Simulation summary

Crystal & Symmetry & Case & Functional & Result & measured \\
\hline
zircon (ZrSiO4) & - & - & DFT-r2SCAN & density 4.63 g/cm³; energy above competing phases -40 meV/atom; cohesive energy 7.04 eV/atom & density = 4.68 g/cm³ (zircon, 298 K, approximate) \\
Au3 Ge2 P6 Si3 & I-43m, cubic & - & DFT-r2SCAN & density 6.37 g/cm³ & - \\
Mn5Si3-type Zr5Si3 & P63/mcm & - & DFT-r2SCAN & density 5.81 g/cm³; energy above competing phases 22 meV/atom; cohesive energy 6.17 eV/atom; states at Fermi level 0.37 per eV per atom & density = 5.9 g/cm³ \\
CsNdS2 & P63/mmc & - & r²SCAN+rVV10 & density 4.60 g/cm³; energy above competing phases -145 meV/atom & - \\
Bi2Nb3Te5 & I-43m & - & rev-vdW-DF2 & density 8.93 g/cm³; energy above competing phases 32 meV/atom & - \\
Cd1 Ga24 P24 S1 & R3m, rhombohedral & spin-unpolarized & r²SCANh & density 4.17 g/cm³ & - \\
dimolybdenum boride (Mo2B) & Cmcm, orthorhombic & - & DFT-r2SCAN & density 9.24 g/cm³; energy above competing phases 21 meV/atom; cohesive energy 6.15 eV/atom; states at Fermi level 0.38 per eV per atom & Mo2B (I4/mcm): density = 9.3 g/cm³ \\
Eu2 Fe1 H6 & Fm-3m, cubic & - & DFT-r2SCAN & density 6.34 g/cm³; energy above competing phases -118 meV/atom; cohesive energy 3.14 eV/atom & - \\
Ti2O2N & Immm & - & DFT-r2SCAN & density 4.41 g/cm³; cohesive energy 6.74 eV/atom; states at Fermi level 0.283 per eV per atom & - \\
C1 I1 Y1 & C2/m, monoclinic & - & r²SCAN+D4 & density 5.07 g/cm³; energy above competing phases -13 meV/atom; states at Fermi level 0.34 per eV per atom & - \\
MgSnO2F2 & Pmma & - & DFT-r2SCAN & density 5.06 g/cm³; energy above competing phases 24 meV/atom; cohesive energy 4.90 eV/atom & - \\
Pt2 Se3 & R-3m, rhombohedral & - & r²SCAN+rVV10 & density 10.29 g/cm³; energy above competing phases 16 meV/atom; cohesive energy 4.47 eV/atom; states at Fermi level 0.24 per eV per atom & - \\
BeSnP2 & P-4m2 & - & DFT-r2SCAN & density 3.93 g/cm³; cohesive energy 3.74 eV/atom & - \\
Lu8 Na6 O18 & P2_1/c, monoclinic & - & DFT-r2SCAN & density 7.27 g/cm³; energy above competing phases 111 meV/atom; cohesive energy 5.67 eV/atom & - \\
PbY4Ni3O14 & R-3m & - & r²SCAN+U & density 6.34 g/cm³ & - \\
B1 F4 Ga1 & I-42m, tetragonal & - & DFT-r2SCAN & density 2.83 g/cm³; energy above competing phases 29 meV/atom; cohesive energy 4.71 eV/atom & - \\